First-principles data

Calculations on the (001) surface plane of AuCu₃Pd (#15) (4.3 Å thick) with DFT-PBEsol yield a theoretical band gap of 0.00 eV.
With r2SCAN+SOC, we obtain for AgAu₂RhSc₄ (#166) a theoretical band gap of 0.00 eV.
With HSE12s, we obtain for the (010) surface plane of Ga₂IrLa₅ (#55) (18.1 Å thick) a theoretical band gap of 0.00 eV.
With DFT-HSE06, we obtain for the (110) surface plane of PtSi₂ (#58) (12.3 Å thick) a theoretical band gap of 0.00 eV.
Calculations on AlCaMgTl₂ (#22) with DFT (LDA) yield a theoretical band gap of 0.00 eV.
With DFT-HSE06, we obtain for the (100) surface plane of CuLaO₃ (#14) (12.8 Å thick) a theoretical band gap of 2.82 eV.
Calculations on the (010) surface of Ba2GeNAs (P21/m) (6.3 Å film) with DFT-r2SCAN yield a theoretical band gap of 0.27 eV.
Calculations on a two-dimensional (2D) nanosheet of MoSeTe (#58) (2 layers thick) with HSEsol yield a theoretical band gap of 1.58 eV.